Compound, Space group, Functional, Mean atomic volume [Å3/atom]
VReRuGe, P4/nmm, PBE, 14